Calculated properties

Ti2Ta2NbVC6 (Amm2), -4.5% uniaxial deformation along [001] by r2SCAN → maximum first-shell bond length around tantalum 2.217 Å, mean lateral strain ε_lat 0.864 %
Pt2P (Fm-3m) by PBEsol → density ρ 15.14 g/cm3, mean nearest-neighbour (NN) spacing 2.466 Å, unit-cell parameter a 5.695 Å, avg. NN distance at the Pt site (4 neighbors) 2.466 Å